Computed values

- wurtzite GaN, titanium interstitial (Ti(i)), charge +1, spin 3/2, about C3v symmetry, nucleus: Ga with 4 N at 1.92 to 1.95 Å, 4.08 Å from the atom with the most spin, mean of 3 alike: r2SCAN on HSE06 geometries (remark: the ground state is unsure) quadrupole coupling eQVzz/h of ⁶⁹Ga 3.04 MHz, net spin on the atom (in its Voronoi cell) 0.008 electrons
- β-Ga2O3, vacancy on the gallium sublattice neighboring an aluminum atom occupying a gallium lattice site (V(Ga)–Al(Ga)), charge -1, spin 1, on the Ga site with 4 O at a mean 1.84 Å and the Ga site with 4 O at a mean 1.84 Å, about C2h symmetry, nucleus: Ga with 4 O at 1.82 to 1.86 Å, 4.28 Å from the atom with the most spin, mean of 2 alike: r2SCAN on HSE06 geometries quadrupole coupling eQVzz/h of ⁶⁹Ga 15.3 MHz, net spin on the atom (in its Voronoi cell) 0.000 electrons